ωB97X-D3(BJ) gives the gas-phase abstraction Pt(CH3)2(CO)2 + OH → Pt(CH2)(CH3)(CO)2 + H2O a Hirshfeld charge on the Pt in the first product of 0.25 e, a O-H distance (new bond in the second product) of 0.96 Å, a O-H Mayer bond order (new bond in the second product) of 1.00 and a Hirshfeld charge on the O in the second product of -0.33 e.